First-principles data

Ir₂Se₃ (Pbcn), ε_biax = -1.5% in the (001) plane
functional: DFT (PBEsol)
energy relative to the unstrained cell: 7.395 meV/atom
mean in-plane stress, positive in tension: -4.378 GPa

Ba3P6N8O6 (P-3), +3% shear strain between [1-100] and [11-20]
functional: MACE-MPA-0 (machine-learned potential)
energy relative to the unstrained cell: 2.639 meV/atom
shear stress: 2.113 GPa